First-principles data

[HSE06 at r2SCAN's lattice] Si, selenium–oxygen defect pair (Se_Si–O_i), charge 0, Cs symmetry, local vibrational mode: the 2nd highest of 2, mostly of atoms other than the defect's O: harmonic wavenumber (64-site cell, one k-point) = 648 cm-1
[RPBE//rev-vdW-DF2] CH adlayer on the Hf/N-terminated HfN(100) surface, 1.03 nm² surface supercell (remark: not checked against measurements; lies above a mixture of thinner and denser layers in rev-vdW-DF2; the program warned about an electronic state): mean formation energy per adsorbate (3.9 per nm², against CH4(g) and H2(g)) = 2.45 eV
[r2SCAN+rVV10//rev-vdW-DF2] solid In(C6H14PSe2)3 (C6H14PSe2 has SMILES CC(C)P(=[Se])([Se-])C(C)C), molecular solid, space group: P21/c, formula units per primitive cell: 4, packing: hypothetical, from the Ga analog (remark: the same calculation in rev-vdW-DF2 missed its lab check on differences between like compounds): static sublimation energy (no vibrations) = 180.2 kJ/mol, sublimation enthalpy at 298 K (estimated as the static energy minus 2RT) = 175.2 kJ/mol
[rev-vdW-DF2 on r2SCAN+rVV10 geometries] glassy Nb2O5, one He atom (remark: not checked against measurements; a learned potential made the glass): solution energy at the lowest site (from the free gas, negative if bound, median over 5 cells) = -0.03 eV
[LAK on r2SCAN geometries] InGaZnO4 in a low-density amorphous state at 5.24 g/cm³, Ga atom (bonded to 4 O; 2.69 Å from the defect) at interstitial H (charge -1; as a hydroxyl; nearest metals Zn at 2.5 Å, Ga at 2.7 Å, In at 2.9 Å, Ga at 3.3 Å and Ga at 3.6 Å) (remark: such values missed their lab check; a learned potential made the glass; metals trap two of the electrons, and in HSE06 such forms are almost never as stable as charge +1; includes a lasting rearrangement of the glass): quadrupole coupling C_Q of ⁷¹Ga = 16.2 MHz
[DFT (r2SCAN)] amorphous Ga-Zn oxide (Ga:Zn = 2:1), O atom (bonded to 3 Ga at 1.89 to 1.96 Å), defect-free, quenched sample 2 (remark: such values missed their lab check; a learned potential made the glass): quadrupole coupling C_Q of ¹⁷O = 4.36 MHz, field-gradient asymmetry η = 0.42
[HSE06 on r2SCAN geometries] amorphous In-Ga-Zn oxide (In:Ga:Zn = 2:1:2), O atom (bonded to 3 In and 1 Zn; 3.88 Å from the defect) at an O vacancy (charge +2; the missing O was bonded to 1 Ga and 3 Zn; nearest metals Ga at 1.8 Å, Zn at 2.0 Å, Zn at 2.2 Å, Zn at 2.7 Å and In at 3.6 Å) (remark: such values missed their lab check; a learned potential made the glass): quadrupole coupling C_Q of ¹⁷O = 2.17 MHz
[transition-state theory on r2SCAN+rVV10] bare Cu(111) slab, tricarbonyl(trimethylenemethane)ruthenium adsorbed on a full inhibitor layer of benzotriazole (bound by benzotriazole → C6H4N3* + ½ H2; 4.7 per nm²), less one molecule per cell,, 1.48 nm² surface unit cell (remark: not checked against measurements; with estimated vibrations): log10 of the rate constant of molecular desorption in s⁻¹ (150 °C) = 12.0
[r2SCAN+rVV10] ZrO2 in the tetragonal P42/nmc structure with Ga replacing 6.25% of the cations, charge-balanced by vacancies on 1.56% of the O sites, on a (111) polar-phase template at -1% epitaxial strain, in its own energetically favored orientation, one Zr30Ga2O63 quasirandom configuration (remark: not checked against measurements): shortest edge of the pseudocubic cell = 5.061 Å, middle edge of the pseudocubic cell = 5.069 Å, longest edge of the pseudocubic cell = 5.204 Å
[ωB97M-V//ωB97X-D3(BJ)] the gas-phase dissociative electron attachment e⁻ + Ru(dmbd)(CO)3 → Ru(dmbd)(CO)2⁻ + CO, dmbd: 2,3-dimethylbutadiene (remark: not checked against measurements): thermochemical threshold energy at 0 K = 0.51 eV
[hybrid DFT (HSE06)] Al2O3 layer on the (0001) surface of Al0.25Ga0.75N, O atom (bonded to 4 Al at 1.83 to 2.01 Å; 2.2 Å from the defect's centre; 2.6 Å into the amorphous Al2O3 from the interface at the Ga face (0001) of Al0.25Ga0.75N) at an O vacancy (charge +2; 0.8 Å into the amorphous Al2O3 from the interface at the Ga face (0001) of Al0.25Ga0.75N) in a stack (remark: one small model of the interface; the glass has partly ordered): intrinsic-atomic-orbital (IAO) charge of O (ground state) = -0.85 e
[scalar-relativistic MP2] pair of neutral C and O atoms in vacuum, ΔE = E_pair − ΣE_atom, lowest electronic state identified (remark: not checked against measurements): interaction energy (0.05 Å apart) = 9977.2 eV, interaction energy (0.07 Å apart) = 6395.1 eV, interaction energy (0.1 Å apart) = 3845.1 eV, interaction energy (0.125 Å apart) = 2714.2 eV, interaction energy (0.15 Å apart) = 1994.5 eV, interaction energy (0.2 Å apart) = 1168.4 eV
[transition-state theory on ωB97M(2)//PBE0-D3(BJ)] gas-phase reaction Ta(OMe)5 + H2S → Ta(OMe)4(SH) + MeOH (remark: not checked against measurements; the saddle lies below the separated products; the barrier from the reactants' complex may be much higher): log10 of the rate per molecule in s⁻¹ under 100 Pa of the co-reactant (200 °C) = 1.0, log10 of the rate per molecule in s⁻¹ under 100 Pa of the co-reactant (300 °C) = 1.2, log10 of the rate per molecule in s⁻¹ under 100 Pa of the co-reactant (400 °C) = 1.3
[ωB97M-V/SMD//B3LYP-D4] cleavage of the Ge–Si bond by aqueous OH⁻ in the Ge(OH)2F-SiH3 cluster model of SiGe, plus 3 explicit H2O, etchant conc. 1 M, proceeding associatively (remark: this method missed its lab check; ωB97M-V's barriers for Ge and SiGe are far above those from measured etch rates): gas-phase electronic part of the Gibbs energy barrier at 25 °C = 128.3 kJ/mol, continuum solvation part of the Gibbs energy barrier at 25 °C = 8.6 kJ/mol, zero-point part of the Gibbs energy barrier at 25 °C = -13.4 kJ/mol, thermal enthalpy part of the Gibbs energy barrier at 25 °C = 2.3 kJ/mol, entropic (-TΔS) part of the Gibbs energy barrier at 25 °C = -8.4 kJ/mol
[r2SCAN+rVV10] a free-standing (110) film of 8 cation layers cut from monoclinic (P21/c) HfO2, with 3 HCl taken up on each face per 38 Å² cell (remark: not checked against measurements; some molecules are loosely bound and turn easily; sensitive to the arrangement of H): effective coordination number in cation layer 1 (counted from the face with the higher vacuum level) = 6.6, effective coordination number in cation layer 2 (counted from the face with the higher vacuum level) = 6.7, effective coordination number in cation layer 3 (counted from the face with the higher vacuum level) = 6.7, effective coordination number in cation layer 4 (counted from the face with the higher vacuum level) = 6.8, effective coordination number in cation layer 5 (counted from the face with the higher vacuum level) = 6.7, effective coordination number in cation layer 6 (counted from the face with the higher vacuum level) = 6.8
[rev-vdW-DF2] hydroxyl-terminated α-Al2O3(0001) (15.3 μ-OH/nm²), band of the bend of OH bonded to two Al (the highest in wavenumber of 3 such; 6 modes per cell) at the reacting site before the step O-H* + HfCl4 → O-HfCl3* + HCl, 1.4 nm² supercell (remark: not checked against measurements): infrared intensity (per cell, field normal to the surface) = 49 km/mol
[DFT (r2SCAN)] amorphous GaZnO_x (Ga/Zn = 1/5), Zn atom (bonded to 3 O; to 4 O without the defect; 3.64 Å from the defect) at interstitial H (charge -1; as a hydroxyl; nearest metals Zn at 2.4 Å, Zn at 2.4 Å, Zn at 2.6 Å, Zn at 2.6 Å and Zn at 3.3 Å) (remark: not checked against measurements; a learned potential made the glass; it may ionize in a larger cell; metals trap two of the electrons, and in HSE06 such forms are almost never as stable as charge +1; includes a lasting rearrangement of the glass; without the cell's charged background, about 0.2 eV higher per unit of positive charge; with the core hole its sign may differ): initial-state Zn 1s binding-energy shift (relative to its element's mean in the defect-free film) = 0.37 eV, initial-state Zn 1s binding-energy shift (relative to the same atom without the defect) = 0.35 eV
[DFT (r2SCAN)] C (Fd-3m, no. 227), oxygen replacing carbon at the Shockley partial of 90° character, Burgers vector 1/6⟨112⟩, line along ⟨110⟩, glide plane (111), core structure: glide set, with the double-period reconstruction, one defect per 10.1 Å of line: distance from O to its nearest atom (at the core, charge 0) = 1.39 Å, Löwdin charge of O (at the core, charge 0) = -0.30 e, Hirshfeld moment of O (at the core, charge 0) = 0.02 μB, distance of its best site from the core's centre (charge 0) = 0.8 Å, excess Voronoi volume of its best site in the clean core (charge 0) = 3.4 %
[transition-state theory on r2SCAN+rVV10] isolated Mo adatom on a monolayer of Ta grown pseudomorphically on Mo(110) (remark: not checked against measurements; the added element's arrangement is assumed): rate per path of hopping in the easiest direction (25 °C) = 51000 s⁻¹, rate per path of hopping in the easiest direction (100 °C) = 1.8e+06 s⁻¹, rate per path of hopping in the easiest direction (250 °C) = 1e+08 s⁻¹, rate per path of hopping in the easiest direction (400 °C) = 9.4e+08 s⁻¹
[ωB97M-V//PBE0-D3(BJ)] gas-phase reaction BiEt3 + NH3 → BiEt2(NH2) + C2H6 (remark: not checked against measurements; the barrier from the reactants' complex may be much higher): activation enthalpy at 298 K (one step, from separated reactants) = 183.7 kJ/mol, Gibbs energy of activation at 298 K and 1 bar (one step, from separated reactants) = 227 kJ/mol, Gibbs energy of activation at 500 K and 1 bar (one step, from separated reactants) = 256 kJ/mol, Gibbs energy of activation at 700 K and 1 bar (one step, from separated reactants) = 285 kJ/mol
[optB88-vdW//rev-vdW-DF2] the reaction Rh(C2H4)(Cp)* → Rh(C2H4)* + (Cp)* on Si-terminated MnP-type RhSi(011) (axes b < a < c) (remark: this method puts whole depositions too far uphill): reaction energy (each species adsorbed separately) = -0.03 eV
[r2SCAN (VASP)] Ru (Fm-3m, no. 225), Ru-site W at the (111) ISF, with respect to the same site in the bulk (remark: not checked against measurements): site energy (1.1 Å from the fault's middle, in hexagonal stacking) = 0.033 eV, site energy (3.2 Å from the fault's middle, in cubic stacking) = 0.029 eV, site energy (5.4 Å from the fault's middle, in cubic stacking) = -0.011 eV, site energy (9.8 Å from the fault's middle, in cubic stacking) = 0.012 eV
[B3LYP-D4/C-PCM] the first transition state in the aqueous oxidation of the Si-Si bond of Si(OH)2-Si on an edge of a ten-atom cage cut from silicon and capped with H, as on a (100) face (a cluster model of silicon) by HO2⁻, 3 further explicit waters, etchant at 1 mol/L, multistep oxidation; at this point: Si-O forms: Si-Si distance (bond to the leaving group) = 2.392 Å, magnitude of the imaginary frequency = 152 cm-1, Si-O distance (forming bond) = 2.376 Å, angle between the forming bond and the bond to the leaving group = 176 degrees
[DFT (r2SCAN)] Ni at a Σ = 7 (321)[-111] symmetric tilt boundary in BCC W, areal solute density 1/0.94 nm⁻² (remark: not checked against measurements): free-surface segregation energy from a substitutional site in bulk W (negative if bound) (solute at its most stable site on either fracture surface) = -1.65 eV